Calculated properties

germanium vacancy close to the interface between SiO2 and Si0.5Ge0.5(001) strained to the Si lattice constant, 6.2 Å into the Si0.5Ge0.5 from interface 2, at a site bonded to 2 Ge + 2 Si
functional: HSE06
remark: one site in one model; one charge is only metastable; a nearby site is lower; a lower state of another sort isn't counted; not converged with the cell's size; this method missed its lab check
Fermi level position above the Si0.5Ge0.5 VBM where the stable charge state changes between -2 and -3: 1.25 eV
conduction band minimum of Si0.5Ge0.5 minus the (-2/-3) charge transition level: -0.52 eV
(-2/-3) charge transition level above the a-SiO2 VBM: 5.95 eV
thermodynamic transition level (-2/-3), energy below the conduction band minimum of amorphous SiO2: 1.53 eV